(111) facet of polar orthorhombic ZrO2 (space group Pca21), polar axis c, with water at a chemical potential of -1.5 eV from a free molecule's energy at 0 K, lowest termination found, mean of both sides, with OH⁻ added on the polarization's positive face and H⁺ added on its negative one by r2SCAN+rVV10 (remark: not checked against measurements) -> water coverage 1.1 H2O per nm²
exposed (011) plane of monoclinic HfO2 (P21/c), with water at a chemical potential of -1.0 eV from a free molecule's energy at 0 K, lowest termination found by r2SCAN+rVV10 (remark: not checked against measurements) -> water coverage 8.0 H2O per nm²
the (112) surface of anatase (I41/amd) TiO2, with water at a chemical potential of -1.0 eV from a free molecule's energy at 0 K, lowest termination found by r2SCAN+rVV10 (remark: not checked against measurements) -> water coverage 6.9 H2O per nm²